At the r2SCAN+rVV10 level, a surface O atom (bonded to Ga and Zn, and to Hf of the adsorbate; 0.7 Å below the adsorbate-free surface's top heavy atom) beside the adsorbed product of the step O-Hf(NEtMe)3* + H2O → O-Hf(NEtMe)2(OH)* + HNEtMe (earlier: Hf(NEtMe)4 binds at O-H and loses NEtMe as HNEtMe) on a-InGaZnO4 (6.9 OH/nm²) (surface coverage 0.86 nm⁻²) (remark: one small patch, and a learned potential made the glass; the surface is metastable, as it has a lower form; the product may have lower forms) shows an O-Ga bond distance of 1.83 angstrom, an O-Zn bond distance of 1.88 angstrom and an O–Hf(ads) bond length of 2.17 angstrom.